Relaxed structures from a DFT study of interstitial Be at the 30° Shockley partial in Si (Fd-3m)

They can include metastable forms and reference structures, such as a clean host or a free molecule. Learned potentials proposed many of the starting structures, and made any amorphous part.

The defect in the perfect supercell (BeSi576, charge +1, net moment 1 μB), relaxed in r2SCAN:
577
Lattice="20.0042 -18.8602 0 20.0042 18.8602 0 0 0 15.3993" pbc="T T T"
Si 20.005 -16.501 0.001
Si 22.228 -15.716 0
Si 15.559 -13.357 0
Si 22.226 -13.359 0
Si 17.782 -12.572 0.001
Si 24.449 -12.574 0
Si 11.113 -10.215 0
Si 17.781 -10.215 0
Si 24.448 -10.217 0
Si 13.336 -9.43 0
Si 20.004 -9.43 0
Si 26.671 -9.432 0.001
Si 13.336 -7.072 0
Si 20.003 -7.073 0
Si 26.669 -7.075 0
Si 8.891 -6.287 0
Si 15.558 -6.287 0
Si 22.225 -6.286 0.001
Si 28.892 -6.288 0.005
Si 8.891 -3.93 0
Si 15.558 -3.929 0
Si 22.225 -3.929 0
Si 28.88 -3.932 0.004
Si 35.57 -3.934 0.011
Si 4.449 -3.143 0.001
Si 11.113 -3.144 0
Si 17.78 -3.143 0
Si 24.447 -3.142 0.001
Si 31.091 -3.125 0.041
Si 4.446 -0.786 0.001
Si 11.113 -0.787 0
Si 17.78 -0.786 0
Si 24.447 -0.785 0.001
Si 31.114 -0.771 0.004
Si 37.787 -0.783 0.003
Si 0.002 0.002 0.001
Si 6.669 -0.001 0
Si 13.335 -0.002 0
Si 20.002 0 0
Si 26.668 0.002 0.002
Si 33.339 0.003 0.005
Si 6.668 2.356 0
Si 13.336 2.355 0
Si 20.003 2.357 0
Si 26.671 2.359 0.001
Si 33.341 2.362 0
Si 8.89 3.141 0
Si 15.559 3.139 0.001
Si 22.226 3.143 0
Si 28.893 3.145 0.001
Si 35.564 3.146 0.001
Si 8.889 5.498 0.001
Si 15.56 5.496 0.002
Si 22.227 5.501 0
Si 28.895 5.502 0
Si 11.112 6.283 0.001
Si 17.781 6.285 -0.001
Si 24.45 6.287 0
Si 31.117 6.288 0.001
Si 11.111 8.641 0.003
Si 17.783 8.644 0.001
Si 24.45 8.644 0
Si 13.333 9.425 0.002
Si 20.005 9.429 0
Si 26.672 9.43 0
Si 13.342 11.782 0.01
Si 20.005 11.786 0.001
Si 26.673 11.787 0
Si 15.56 12.572 0.009
Si 22.228 12.573 -0.001
Si 22.231 14.93 0.003
Si 17.785 15.721 0.002
Si 18.894 -15.715 1.926
Si 18.893 -13.358 1.925
Si 25.559 -13.361 1.925
Si 14.448 -12.572 1.926
Si 21.116 -12.573 1.925
Si 14.447 -10.215 1.925
Si 21.115 -10.216 1.925
Si 27.781 -10.219 1.926
Si 10.002 -9.43 1.925
Si 16.67 -9.429 1.925
Si 23.337 -9.43 1.925
Si 10.002 -7.073 1.925
Si 16.67 -7.072 1.925
Si 23.337 -7.073 1.925
Si 30.003 -7.076 1.927
Si 12.225 -6.287 1.925
Si 18.892 -6.286 1.925
Si 25.559 -6.287 1.926
Si 32.223 -6.288 1.928
Si 5.558 -3.93 1.926
Si 12.225 -3.93 1.925
Si 18.892 -3.929 1.925
Si 25.555 -3.93 1.926
Si 32.233 -3.932 1.935
Si 7.78 -3.144 1.925
Si 14.447 -3.144 1.925
Si 21.114 -3.143 1.925
Si 27.776 -3.141 1.93
Si 34.451 -3.138 1.929
Si 1.113 -0.785 1.926
Si 7.779 -0.787 1.925
Si 14.447 -0.787 1.925
Si 21.113 -0.785 1.925
Si 27.78 -0.784 1.926
Si 34.453 -0.782 1.928
Si 3.335 0 1.925
Si 10.002 -0.002 1.925
Si 16.669 -0.001 1.925
Si 23.336 0.001 1.925
Si 30.001 0.006 1.93
Si 36.675 0.004 1.927
Si 3.334 2.358 1.925
Si 10.001 2.356 1.925
Si 16.67 2.356 1.926
Si 23.337 2.358 1.925
Si 30.005 2.363 1.926
Si 36.675 2.361 1.926
Si 5.557 3.142 1.925
Si 12.224 3.141 1.925
Si 18.892 3.143 1.925
Si 25.559 3.144 1.925
Si 32.228 3.145 1.926
Si 12.223 5.498 1.925
Si 18.893 5.5 1.925
Si 25.561 5.501 1.925
Si 32.23 5.502 1.925
Si 7.778 6.284 1.925
Si 14.446 6.284 1.925
Si 21.115 6.286 1.925
Si 27.783 6.287 1.925
Si 14.448 8.642 1.927
Si 21.116 8.643 1.925
Si 27.784 8.644 1.925
Si 9.999 9.427 1.927
Si 16.67 9.428 1.926
Si 23.339 9.429 1.925
Si 16.674 11.784 1.931
Si 23.338 11.787 1.925
Si 18.895 12.573 1.926
Si 25.561 12.573 1.925
Si 18.895 14.93 1.927
Si 21.117 15.718 1.925
Si 24.449 -12.574 3.85
Si 17.781 -10.215 3.85
Si 13.336 -7.073 3.85
Si 8.891 -6.287 3.85
Si 15.559 -6.287 3.85
Si 8.892 -3.93 3.85
Si 15.559 -3.93 3.85
Si 11.114 -3.144 3.85
Si 17.781 -3.144 3.85
Si 31.111 -3.139 3.849
Si 4.446 -0.786 3.85
Si 11.113 -0.787 3.85
Si 17.781 -0.787 3.85
Si 31.117 -0.783 3.85
Si 6.668 -0.001 3.85
Si 13.336 -0.001 3.85
Si 6.667 2.356 3.85
Si 13.336 2.356 3.85
Si 20.003 2.358 3.85
Si 8.89 3.141 3.85
Si 15.558 3.142 3.85
Si 22.226 3.144 3.85
Si 8.889 5.498 3.85
Si 15.558 5.5 3.85
Si 22.227 5.501 3.85
Si 11.111 6.283 3.85
Si 17.781 6.285 3.85
Si 24.449 6.287 3.85
Si 11.112 8.641 3.85
Si 17.783 8.642 3.85
Si 24.45 8.644 3.85
Si 13.334 9.427 3.85
Si 20.005 9.429 3.85
Si 26.673 9.43 3.85
Si 20.007 11.786 3.85
Si 26.672 11.787 3.85
Si 20.005 -16.501 3.85
Si 22.227 -15.716 3.85
Si 15.56 -13.357 3.85
Si 22.226 -13.359 3.85
Si 17.782 -12.572 3.85
Si 11.114 -10.216 3.85
Si 24.448 -10.217 3.85
Si 13.336 -9.43 3.85
Si 20.004 -9.43 3.85
Si 26.67 -9.432 3.85
Si 20.003 -7.072 3.85
Si 26.669 -7.075 3.85
Si 22.226 -6.286 3.85
Si 28.891 -6.288 3.851
Si 22.223 -3.929 3.85
Si 28.891 -3.931 3.85
Si 35.568 -3.93 3.851
Si 4.446 -3.143 3.85
Si 24.445 -3.142 3.85
Si 24.446 -0.785 3.85
Si 37.788 -0.784 3.85
Si 0.002 0.002 3.85
Si 20.003 0 3.85
Si 26.668 0.002 3.85
Si 33.339 0.003 3.851
Si 26.671 2.359 3.85
Si 33.341 2.36 3.851
Si 28.892 3.147 3.85
Si 35.563 3.146 3.85
Si 28.895 5.504 3.85
Si 31.118 6.287 3.85
Si 13.338 11.784 3.85
Si 15.558 12.574 3.851
Si 22.228 12.573 3.85
Si 22.227 14.93 3.85
Si 17.784 15.72 3.85
Si 18.894 -15.715 5.775
Si 18.893 -13.358 5.775
Si 25.559 -13.361 5.775
Si 14.448 -12.573 5.775
Si 21.116 -12.573 5.775
Si 14.447 -10.215 5.775
Si 21.114 -10.216 5.775
Si 27.781 -10.219 5.774
Si 10.002 -9.43 5.775
Si 16.67 -9.429 5.775
Si 23.337 -9.43 5.775
Si 10.002 -7.073 5.775
Si 16.67 -7.072 5.775
Si 23.337 -7.073 5.776
Si 30.003 -7.077 5.774
Si 12.225 -6.287 5.775
Si 18.892 -6.287 5.775
Si 25.56 -6.287 5.775
Si 32.224 -6.289 5.773
Si 5.558 -3.93 5.774
Si 12.225 -3.93 5.775
Si 18.892 -3.929 5.775
Si 25.555 -3.93 5.774
Si 32.234 -3.933 5.761
Si 7.78 -3.144 5.774
Si 14.447 -3.144 5.775
Si 21.114 -3.143 5.775
Si 27.776 -3.141 5.771
Si 34.452 -3.138 5.774
Si 1.112 -0.785 5.774
Si 7.78 -0.787 5.774
Si 14.447 -0.787 5.774
Si 21.114 -0.786 5.775
Si 27.78 -0.784 5.775
Si 34.454 -0.783 5.774
Si 3.335 0 5.775
Si 10.002 -0.002 5.775
Si 16.669 -0.002 5.774
Si 23.336 0.001 5.775
Si 30 0.005 5.77
Si 36.676 0.003 5.774
Si 3.334 2.357 5.775
Si 10.001 2.356 5.774
Si 16.67 2.355 5.774
Si 23.337 2.358 5.775
Si 30.005 2.362 5.774
Si 36.675 2.361 5.775
Si 5.557 3.142 5.775
Si 12.224 3.141 5.774
Si 18.892 3.143 5.775
Si 25.559 3.144 5.775
Si 32.228 3.144 5.775
Si 12.223 5.498 5.774
Si 18.893 5.501 5.775
Si 25.561 5.501 5.775
Si 32.23 5.502 5.775
Si 7.778 6.284 5.774
Si 14.445 6.284 5.775
Si 21.116 6.286 5.775
Si 27.783 6.287 5.775
Si 14.448 8.643 5.773
Si 21.117 8.643 5.774
Si 27.784 8.645 5.775
Si 9.999 9.427 5.774
Si 16.67 9.427 5.774
Si 23.339 9.429 5.775
Si 16.675 11.784 5.77
Si 23.338 11.787 5.775
Si 18.895 12.574 5.774
Si 25.561 12.573 5.775
Si 18.894 14.93 5.774
Si 21.117 15.718 5.776
Si 20.005 -16.501 7.699
Si 22.228 -15.716 7.7
Si 15.559 -13.357 7.7
Si 22.226 -13.359 7.7
Si 17.782 -12.572 7.7
Si 24.449 -12.574 7.7
Si 11.114 -10.216 7.7
Si 17.781 -10.215 7.7
Si 24.448 -10.217 7.7
Si 13.336 -9.43 7.7
Si 20.004 -9.43 7.7
Si 26.671 -9.432 7.699
Si 13.336 -7.072 7.7
Si 20.003 -7.073 7.7
Si 26.669 -7.074 7.701
Si 8.891 -6.287 7.7
Si 15.559 -6.287 7.7
Si 22.225 -6.286 7.7
Si 28.894 -6.288 7.697
Si 8.891 -3.93 7.699
Si 15.558 -3.929 7.7
Si 22.225 -3.929 7.7
Si 28.878 -3.932 7.697
Si 35.568 -3.936 7.693
Si 4.449 -3.143 7.699
Si 11.114 -3.145 7.7
Si 17.78 -3.144 7.7
Si 24.447 -3.142 7.7
Si 31.088 -3.123 7.651
Si 4.446 -0.786 7.699
Si 11.113 -0.787 7.699
Si 17.78 -0.786 7.7
Si 24.447 -0.785 7.7
Si 31.114 -0.77 7.697
Si 37.787 -0.783 7.698
Si 0.002 0.002 7.699
Si 6.669 -0.001 7.7
Si 13.335 -0.002 7.7
Si 20.003 0 7.7
Si 26.668 0.002 7.7
Si 33.34 0.002 7.697
Si 6.668 2.357 7.699
Si 13.336 2.355 7.699
Si 20.003 2.357 7.7
Si 26.671 2.359 7.7
Si 33.341 2.361 7.702
Si 8.89 3.141 7.699
Si 15.559 3.139 7.699
Si 22.226 3.143 7.7
Si 28.893 3.144 7.7
Si 35.563 3.145 7.699
Si 8.889 5.499 7.699
Si 15.56 5.496 7.696
Si 22.227 5.501 7.699
Si 28.895 5.502 7.7
Si 11.112 6.283 7.699
Si 17.781 6.285 7.7
Si 24.449 6.287 7.7
Si 31.117 6.287 7.7
Si 11.111 8.64 7.697
Si 17.783 8.644 7.699
Si 24.45 8.644 7.7
Si 13.332 9.425 7.699
Si 20.006 9.428 7.7
Si 26.673 9.43 7.7
Si 13.344 11.784 7.692
Si 20.005 11.785 7.698
Si 26.672 11.787 7.7
Si 15.562 12.57 7.692
Si 22.228 12.573 7.701
Si 22.232 14.93 7.697
Si 17.784 15.721 7.699
Si 18.894 -15.716 9.624
Si 18.892 -13.359 9.625
Si 25.56 -13.359 9.625
Si 14.448 -12.572 9.625
Si 21.115 -12.574 9.625
Si 14.447 -10.215 9.625
Si 21.114 -10.216 9.625
Si 27.78 -10.217 9.625
Si 10.002 -9.43 9.625
Si 16.67 -9.429 9.625
Si 23.337 -9.431 9.625
Si 10.002 -7.073 9.624
Si 16.669 -7.072 9.625
Si 23.335 -7.074 9.625
Si 29.993 -7.076 9.63
Si 12.225 -6.287 9.625
Si 18.892 -6.287 9.625
Si 25.558 -6.287 9.624
Si 32.224 -6.296 9.617
Si 5.558 -3.93 9.624
Si 12.225 -3.93 9.624
Si 18.891 -3.929 9.625
Si 25.556 -3.93 9.625
Si 32.204 -3.916 9.595
Si 7.78 -3.144 9.624
Si 14.447 -3.144 9.625
Si 21.113 -3.143 9.625
Si 27.778 -3.139 9.624
Si 34.453 -3.136 9.619
Si 1.114 -0.784 9.623
Si 7.779 -0.787 9.624
Si 14.447 -0.787 9.624
Si 21.113 -0.786 9.625
Si 27.779 -0.783 9.626
Si 34.448 -0.772 9.63
Si 3.337 0.001 9.624
Si 10.002 -0.002 9.624
Si 16.669 -0.001 9.624
Si 23.336 0.001 9.625
Si 30 0.003 9.624
Si 36.677 0.001 9.623
Si 3.335 2.358 9.624
Si 10.001 2.355 9.624
Si 16.67 2.356 9.624
Si 23.337 2.358 9.625
Si 30.005 2.361 9.626
Si 36.673 2.36 9.625
Si 5.558 3.143 9.624
Si 12.224 3.139 9.624
Si 18.892 3.142 9.625
Si 25.559 3.144 9.625
Si 32.227 3.146 9.624
Si 12.223 5.497 9.623
Si 18.894 5.5 9.624
Si 25.561 5.501 9.625
Si 32.229 5.503 9.625
Si 7.779 6.285 9.624
Si 14.448 6.275 9.622
Si 21.116 6.285 9.625
Si 27.783 6.287 9.625
Si 14.455 8.631 9.611
Si 21.117 8.643 9.624
Si 27.784 8.644 9.625
Si 10.002 9.425 9.622
Si 16.672 9.427 9.627
Si 23.34 9.429 9.625
Si 16.673 11.786 9.613
Si 23.34 11.786 9.625
Si 18.897 12.572 9.627
Si 25.562 12.573 9.625
Si 18.908 14.927 9.611
Si 21.126 15.719 9.623
Si 20.006 -16.498 11.55
Si 22.23 -15.715 11.549
Si 15.559 -13.357 11.55
Si 22.227 -13.358 11.55
Si 17.782 -12.572 11.55
Si 24.449 -12.574 11.55
Si 11.113 -10.215 11.55
Si 17.781 -10.215 11.55
Si 24.447 -10.217 11.55
Si 13.336 -9.429 11.55
Si 20.004 -9.43 11.55
Si 13.336 -7.072 11.55
Si 20.003 -7.073 11.55
Si 8.891 -6.287 11.549
Si 15.558 -6.287 11.55
Si 22.225 -6.287 11.55
Be 33.372 -4.727 11.53
Si 8.891 -3.93 11.549
Si 15.558 -3.929 11.549
Si 22.224 -3.929 11.55
Si 4.448 -3.144 11.55
Si 11.114 -3.144 11.549
Si 17.78 -3.144 11.55
Si 24.446 -3.142 11.55
Si 31.101 -3.135 11.55
Si 4.446 -0.787 11.549
Si 11.113 -0.787 11.549
Si 17.78 -0.786 11.549
Si 24.446 -0.785 11.55
Si 0.009 0.005 11.55
Si 6.668 -0.001 11.549
Si 13.335 -0.002 11.549
Si 20.003 0 11.55
Si 6.667 2.356 11.549
Si 13.335 2.356 11.549
Si 20.003 2.357 11.55
Si 26.67 2.359 11.55
Si 8.89 3.139 11.549
Si 15.559 3.14 11.549
Si 22.226 3.143 11.55
Si 8.887 5.496 11.549
Si 15.561 5.497 11.549
Si 22.227 5.5 11.549
Si 28.895 5.502 11.55
Si 11.111 6.276 11.549
Si 17.782 6.284 11.549
Si 24.45 6.286 11.55
Si 31.117 6.288 11.55
Si 11.099 8.633 11.55
Si 17.785 8.642 11.549
Si 24.451 8.643 11.549
Si 13.338 9.363 11.547
Si 20.007 9.428 11.55
Si 26.673 9.43 11.549
Si 20.007 11.785 11.55
Si 26.673 11.787 11.549
Si 22.23 12.573 11.55
Si 22.231 14.93 11.55
Si 17.847 15.739 11.548
Si 26.67 -9.432 11.55
Si 26.663 -7.076 11.55
Si 28.884 -6.289 11.552
Si 28.879 -3.935 11.55
Si 35.609 -3.907 11.555
Si 31.116 -0.773 11.55
Si 37.791 -0.768 11.55
Si 26.668 0.002 11.55
Si 33.337 0.011 11.552
Si 33.34 2.368 11.551
Si 28.892 3.145 11.55
Si 35.564 3.146 11.55
Si 13.334 11.741 11.553
Si 15.569 12.569 11.551
Si 18.894 -15.716 13.475
Si 18.892 -13.358 13.475
Si 25.56 -13.36 13.475
Si 14.448 -12.572 13.475
Si 21.115 -12.573 13.475
Si 14.447 -10.215 13.475
Si 21.114 -10.216 13.475
Si 27.781 -10.218 13.475
Si 10.002 -9.43 13.475
Si 16.67 -9.429 13.475
Si 23.337 -9.431 13.475
Si 10.002 -7.073 13.475
Si 16.669 -7.072 13.475
Si 23.335 -7.073 13.475
Si 29.993 -7.077 13.474
Si 12.225 -6.287 13.475
Si 18.892 -6.287 13.475
Si 25.557 -6.287 13.476
Si 32.223 -6.295 13.485
Si 5.558 -3.93 13.475
Si 12.224 -3.93 13.475
Si 18.891 -3.929 13.474
Si 25.556 -3.93 13.474
Si 32.214 -3.919 13.496
Si 7.78 -3.144 13.475
Si 14.447 -3.144 13.475
Si 21.113 -3.143 13.475
Si 27.778 -3.14 13.477
Si 34.456 -3.133 13.487
Si 1.114 -0.784 13.476
Si 7.779 -0.787 13.475
Si 14.447 -0.787 13.474
Si 21.113 -0.786 13.475
Si 27.779 -0.783 13.475
Si 34.45 -0.771 13.475
Si 3.337 0.001 13.475
Si 10.002 -0.002 13.475
Si 16.669 -0.001 13.475
Si 23.335 0.001 13.475
Si 30 0.002 13.477
Si 36.678 0.003 13.478
Si 3.334 2.358 13.475
Si 10.001 2.355 13.475
Si 16.67 2.356 13.475
Si 23.337 2.358 13.475
Si 30.006 2.361 13.474
Si 36.674 2.361 13.475
Si 5.557 3.143 13.475
Si 12.224 3.14 13.475
Si 18.892 3.142 13.475
Si 25.559 3.144 13.475
Si 32.227 3.147 13.476
Si 12.223 5.497 13.476
Si 18.894 5.5 13.475
Si 25.561 5.501 13.475
Si 32.229 5.504 13.475
Si 7.779 6.284 13.475
Si 14.448 6.276 13.475
Si 21.116 6.285 13.474
Si 27.783 6.287 13.475
Si 14.454 8.633 13.486
Si 21.117 8.643 13.475
Si 27.784 8.644 13.475
Si 10.001 9.426 13.477
Si 16.672 9.426 13.472
Si 23.34 9.429 13.474
Si 16.673 11.785 13.489
Si 23.34 11.786 13.475
Si 18.896 12.572 13.472
Si 25.562 12.573 13.475
Si 18.906 14.928 13.487
Si 21.126 15.719 13.476
